First-principles data

| compound | symmetry | system | theory | remark | result |
|---|---|---|---|---|---|
| AlNi | Pm$\bar{3}$m | Ar randomly substituted for Al, 6% of Al sites, equivalent to 2.8 per 100 total lattice sites | PBEsol | many defects may have changed form on relaxing | root-mean-square displacement of the atoms from their lattice sites 0.14 Å; largest principal strain against the perfect crystal at equal volume (in any cell, uncertain by up to 2 points) 0.8 % |
| monoclinic HfO$_{2}$ | P2$_{1}$/c | Y–Zr defect pair (Y$_\text{Hf}$–Zr$_\text{Hf}$), charge +1, spin 1, about C1 symmetry, nucleus: Zr with 7 O at 2.00 to 2.27 Å, part of the defect, 3.65 Å from the atom with the most spin | PBEsol on HSE06 geometries | the sign means little, as η is near 1 | quadrupole coupling eQVzz/h of ⁹¹Zr -27.0 MHz |